First-principles data

Formula, Case, Method, Remark, Smallest bonded Hf–O distance [angstrom], Maximum Hf–O bond length [angstrom]
surface-hydroxylated m-HfO₂(1̄11) (2.3 OH_t and 2.3 OH_br per nm²), "surface Hf atom (bonded to 6 O; 1.5 Å below the adsorbate-free surface's top heavy atom) beside the adsorbed product of the step O-H* + (O)2Hf(C5H5)(NMe2)* → (O)3Hf(C5H5)* + HNMe2 (earlier: HfCp(NMe2)3 binds at O-H and loses NMe2 as HNMe2, then the grafted group loses NMe2 as HNMe2 to another O-H), surface concentration Γ = 0.76 nm⁻²", r2SCAN+rVV10, the product may have lower forms, 2.02, 2.28